Computed values

C GB diffusion in fcc Au (along the Σ7 (321)[-111] symmetric tilt GB) by DFT-PBEsol (remark: the same calculation in r2SCAN missed its lab check) -> relative energy of substitutional C, referenced to the most stable C state there 0.42 eV, relative energy of interstitial C, referenced to the most stable C state there 0.00 eV